First-principles data

crystal; system; method; Bader charge of the reacting Cu atom at the transition state [e]; Bader charge of the reacting Hf atom at the transition state [e]; Bader charge of the reacting C atom at the transition state [e]
bare Cu(111); reaction Hf(MeCp)2Me2 → Hf(MeCp)2Me* + Me* (Hf(MeCp)2Me2 = dimethylbis(methylcyclopentadienyl)hafnium), 1.48 nm² cell; r²SCAN+rVV10; 0.00; 2.08; -0.39